## ordered K2.5Rb0.5Au2Br0.5Cl0.5 [Imm2, no. 44]
DFT-HSE06 results
remark: doubtful: it includes the strain energy of another functional's geometry
formation energy referenced to the I4/mmm phases of Rb6Au4BrCl and K6Au4BrCl: 0.418 meV/atom